Simulation summary

r2SCAN+D3(BJ) run on ordered Hf0.75Ti0.25SSe (Cm), nanosheet, number of layers: 2 finished: ionization potential = 6.01 eV
DFT-HSE06 run on ordered Cd0.2Hg0.4Zn0.4Te (100) surface (C2), film thickness 5.0 Å finished: ionization potential = 5.57 eV